DFT results

Si0.8Ca0.2O1.8 in contact with 4H-SiC was studied in r2SCAN with hybrid band edges (remark: a learned potential made the glass; this method failed a lab check: barrier for electrons), where its barrier height for electrons going from 4H-SiC to Si0.8Ca0.2O1.8 equals 2.667 eV.
Within r2SCAN with hybrid band edges, Ga0.9Ti0.1O1.55 in contact with InAlAs2 (remark: a learned potential made the glass; this method failed its lab check) is found to have a barrier height for electrons going from InAlAs2 to Ga0.9Ti0.1O1.55 of 0.119 eV and a barrier height for holes going from InAlAs2 to Ga0.9Ti0.1O1.55 of 3.359 eV.
Pb(111) in contact with Ca-terminated CaZrO3(010) was studied in r2SCAN+rVV10 with HSE06 band edges, where its Schottky barrier Φ_n equals 2.35 eV.
Within r2SCAN with HSE06 band edges, the interface between VB2 and GaN(0001) (remark: this method failed its lab check) is found to have a Schottky barrier Φ_n of 1.32 eV and a Schottky barrier Φ_p of 1.84 eV.
the interface between NiSi2 and CdS(000-1) was studied in r2SCAN with HSE06 band edges (remark: this method failed a lab check: a barrier's change between two contacts on one III–V crystal; this method failed a lab check: a barrier's change between two nitrides or other such compounds on Si or Ge), where its Schottky barrier Φ_n equals 0.89 eV and its Schottky barrier Φ_p equals 1.27 eV.
Within r2SCAN with hybrid band edges, amorphous Si0.5Zr0.5O1.71N0.19 on 4H-SiC (remark: a learned potential made the glass; this method failed a lab check: barrier for electrons) is found to have a barrier height for electrons going from 4H-SiC to Si0.5Zr0.5O1.71N0.19 of 1.308 eV.
Within r2SCAN+rVV10 with HSE06 band edges, an YB4(100) contact to In6S7(101) (remark: this method failed a lab check: a barrier's change between two metals on one substrate) is found to have a Schottky barrier Φ_n of -0.02 eV and a Schottky barrier Φ_p of 0.72 eV.
Within r2SCAN+rVV10 with HSE06 band edges, a Pd(111) contact to Na3As(0001) (remark: this method failed a lab check: a barrier's change between two metals on one substrate) is found to have a Schottky barrier Φ_n of -0.27 eV and a Schottky barrier Φ_p of 0.98 eV.
Within r2SCAN with HSE06 band edges, the interface between Zr2Pd and BP(001) (remark: this method failed its lab check) is found to have a Schottky barrier Φ_n of 0.86 eV and a Schottky barrier Φ_p of 1.08 eV.
V2Ga5 on Ge(111) was studied in r2SCAN with HSE06 band edges (remark: this method failed its lab check), where its Schottky barrier Φ_n equals 0.73 eV and its Schottky barrier Φ_p equals -0.07 eV.
Within r2SCAN with HSE06 band edges, the interface between TaN and GaSb(110) (remark: this method failed a lab check: a barrier's change between two contacts on one III–V crystal; this method failed a lab check: a barrier's change between two nitrides or other such compounds on Si or Ge) is found to have a Schottky barrier Φ_n of 0.50 eV and a Schottky barrier Φ_p of 0.04 eV.
Within r2SCAN+rVV10 with HSE06 band edges, a PtSb(10-10) contact to NaMgF3(010) (remark: this method failed a lab check: a barrier's change between two metals on one substrate) is found to have a Schottky barrier Φ_n of 4.19 eV and a Schottky barrier Φ_p of 5.42 eV.